First-principles data

Li2SiGeO5 in Cc; SevenNet-0+D3(BJ) (machine-learned potential); speed of sound (shear waves, polycrystal): 3.544 km/s; θ_D from the mean sound velocity: 513.1 K
KRb5F6 in C2/m; PET-MAD-S 1.6+D3(BJ) (machine-learned potential); speed of sound (shear waves, polycrystal): 2.008 km/s; θ_D from the mean sound velocity: 241.0 K
Co2Ni3Cu in Cm; EAM (force field); speed of sound (shear waves, polycrystal): 2.812 km/s; θ_D from the mean sound velocity: 418.8 K
ordered Bi4Te2.5Se0.5 in P2/m; GFN1-xTB (tight binding); speed of sound (shear waves, polycrystal): 1.823 km/s; θ_D from the mean sound velocity: 194.0 K
Cd3CoSe3S in Amm2; PET-OMat-S (machine-learned potential); speed of sound (shear waves, polycrystal): 1.828 km/s; θ_D from the mean sound velocity: 204.6 K
SrEuSiGe3 in Imm2; PET-OMat-S (machine-learned potential); speed of sound (shear waves, polycrystal): 2.005 km/s; θ_D from the mean sound velocity: 230.3 K
LaSnPb2 in P4/mmm; DFT-PBE; speed of sound (shear waves, polycrystal): 1.522 km/s; θ_D from the mean sound velocity: 163.3 K
Ca6AsNSb2 in Fm-3m; DFT-PBEsol; speed of sound (shear waves, polycrystal): 3.045 km/s; θ_D from the mean sound velocity: 336.4 K
ordered GaAs0.25P0.75 in P-43m; DFT-PBE; speed of sound (shear waves, polycrystal): 3.353 km/s; θ_D from the mean sound velocity: 397.3 K
TiCo6Si5Ge in P-6m2; PET-OMat-S (machine-learned potential); speed of sound (shear waves, polycrystal): 4.378 km/s; θ_D from the mean sound velocity: 632.1 K
Sr4H4Br3Cl in I4mm; PET-OMat-S (machine-learned potential); speed of sound (shear waves, polycrystal): 2.168 km/s; θ_D from the mean sound velocity: 256.1 K
Zn4Te2SeS in P-42m; Stillinger-Weber (force field); speed of sound (shear waves, polycrystal): 2.506 km/s; θ_D from the mean sound velocity: 286.2 K